| Crystal | Space group | Functional | Remark | Theoretical bandgap energy [eV] |
|---|---|---|---|---|
| CuAu2F8 | P2_1/c | r2SCAN+U | - | 2.11 |
| SrIn2Si2O8 | P2_1/c | r²SCAN | - | 3.25 |
| CuAg6Zn5 | Immm | r²SCAN | - | 0.00 |
| C3H4BrCdN3S | P21/c | r2SCAN+rVV10 | - | 3.77 |
| TiNb | P2_1/m | r²SCAN | - | 0.00 |
| AcAgSeS | R-3m | HSE | - | 2.33 |
| Th3Ni3Sn4 | I-43d | r²SCAN | - | 0.00 |
| NdSmGeBr2 | P3m1 | HSE | 4f levels left out | 0.41 |
| CaRuGe3 | I4mm | r²SCAN | - | 0.00 |
| RbInSn2Cl6 | C2/c | r2SCAN+rVV10 | - | 2.60 |
| Zn2SiTe4 | I-42m | HSE | - | 1.96 |
| sodium hydroxide (NaOH) | P2_1/m | GW (G0W0@r2SCAN) | - | 7.35 |
| Ra2SrN2 | P-3m1 | HSE | - | 0.07 |
| CuGaZrSe3 | Cmcm | r²SCAN | - | 0.59 |
| NbNiSe3 | P2_1/m | HSE | - | 0.00 |
| Ta2Fe3Co | R-3m | r²SCAN | - | 0.00 |
| lithium thioantimonite (Li3SbS3) | Pna2_1 | HSE | - | 3.14 |
| Ba10NiTi8NbO30 | I4/mmm | HSE | - | 0.00 |
| ZnCrSnS4 | Imma | HSE | - | 0.00 |
| BaPbTeO6 | P312 | r²SCAN | - | 2.37 |
| LaCe2CuN4 | Cmcm | HSE | - | 1.84 |
| Zr2Fe3Al | R-3m | r²SCAN | - | 0.00 |
| Sc3Ir2Cu | P4/mmm | r²SCAN | - | 0.00 |
| Sr2MnO3F | P4/nmm | HSE | - | 2.79 |